Simulation summary

Compound & Case & Method & Remark & Result \\
\hline
twofold-coordinated O with a dangling bond (bonded to two Al) near the a-Al$_2$O$_3$/monolayer-MoS$_2$ interface & 1.2 Å deep in a-Al$_2$O$_3$, measured from interface 1 & TASK & one site in one model; a metastable level in HSE06; the same calculation in HSE06 missed its lab check & Fermi level at the 0/-1 charge-state crossover, relative to the monolayer MoS$_2$ VBM 0.07 eV \\
Cl on S's site near the interface of amorphous HfO2 on monolayer MoS2 & d = 1.3 Å from interface 1 into ML MoS$_2$ & r²SCAN+rVV10 & one site in one model; includes a wider rearrangement of the stack; the same calculation in HSE06 missed its lab check & Fermi level at the +1/0 charge-state crossover, relative to the monolayer MoS$_2$ VBM 1.46 eV \\